Computed values

## 4H-SiC (P63mc), Co on Si's site, 4H polytype, charge 0, spin 1/2, on the hexagonal site of Si, about Cs symmetry, nucleus: C with 3 Si at 1.88 to 1.90 Å and 1 Co at 1.93 Å, 1.93 Å from the atom with the most spin
r²SCAN on HSE06 geometries results
remark: may be spin-contaminated; in a test radical the isotropic part was over 25% off the all-electron value
¹³C isotropic hyperfine parameter a$_{iso}$: -15.7 MHz
axial component b of the carbon-13 hyperfine tensor (A∥ = a + 2b): -5.39 MHz